DFT results

PET-OMat-S (machine-learned potential) gives Cd2Ge2AsP3 (C2) (+2% uniaxial strain along [100], other dimensions held) (remark: without LO-TO splitting) a highest zone-center phonon frequency of 338 cm⁻¹.

r2SCAN gives Pb₃SeTe₂ (#71) a lattice constant a of 4.531 Å, a lattice constant b of 6.434 Å, a lattice constant c of 13.61 Å, a density of 8.002 g/cm³ and a mean distance to the nearest neighbour of 3.163 Å.

r2SCAN predicts that the Sc-Hf-Nb compound ScHf₃Nb₂ (#189) (with the lattice vectors of ScHf₃Zr₂) has a resistivity times mean free path, ρλ (along c) of 15.66 10⁻¹⁶ Ω m².

LDA (VWN) predicts that VTaNb (I4mm) has a density of states within about 0.2 eV of the Fermi level of 1.499 states/eV per atom and a mean Fermi velocity of 4.020 10⁵ m/s.

PBEsol gives Cs2HgFBr3 (Immm) a hole mass (harmonic mean over directions) of 0.776 m_e, a shear modulus (Hill average) of 5.62 GPa, a Young's modulus (Hill average) of 15.32 GPa, a Poisson's ratio (Hill average) of 0.361 and a longitudinal speed of sound in a polycrystal of 2.252 km/s.

PBEsol predicts that Pb₂SeTe (#25) (uniaxial strain ∥ [010]: +1.6%) has a volume of 32 Å³ per atom.

evGW@r²SCAN gives Be₂Hg₂SSe₃ (#156) (with the lattice vectors of Cd₂Be₂SSe₃) a calculated smallest direct gap of 1.001 eV.

r2SCAN predicts that Al₂B₂GaSb₅ (#44) has a volume of 24 Å³ per atom.

rVV10 gives Pt₄S₃Se₅ (#156) ((0001) plane strained biaxially by +2%) a density of states within about 0.4 eV of the Fermi level of 0.280 states/eV per atom, an energy relative to the unstrained cell of 8.522 meV/atom and a mean in-plane stress, positive in tension of 3.257 GPa.

r²SCAN+rVV10 gives SrNiF6 (R-3m) (-3% biaxial strain in the (11-20) plane) an energy relative to the unstrained cell of 10.90 meV/atom and a mean in-plane stress, positive in tension of -5.354 GPa.

r2SCAN predicts that RhPt5 (C2/m) (+2.4% uniaxial strain along [100]) has a lowest optical phonon at the zone centre (negative if imaginary) of 81.12 cm⁻¹.

PBEsol gives the cesium sodium gold oxide Cs₂NaAuO (#123) (remark: without LO-TO splitting) a highest zone-center phonon frequency of 424 cm⁻¹.